Computed values

amorphous InGaZnO4 of low density (5.53 g/cm³), O vacancy with one H 3.2 Å away (charge 0; as H on metal; the missing O was bonded to 3 In and 1 Ga; the metals nearest to the vacant site are In at 1.9 Å, Zn at 2.1 Å, In at 2.3 Å, Ga at 3.0 Å and Ga at 3.5 Å); LAK on r2SCAN geometries (remark: not checked against measurements; a learned potential made the glass; this form is never the stable one in HSE06); RMS field spread σ<sub>B</sub> of the whole In, Ga and H EPR hyperfine pattern about its center of gravity 398.5 mT; standard deviation of the full EPR spectrum due to In, Ga and H hyperfine splittings excluding the largest-contributing nucleus 52.3 mT; normalized participation ratio of the spin density (~170-atom cell) 0.047